Calculated properties

Within LDA, Pm2YSi2 (P4/mbm) (compare: mixture) (remark: 4f levels left out) is found to have a computed LDA band gap of 0.00 eV.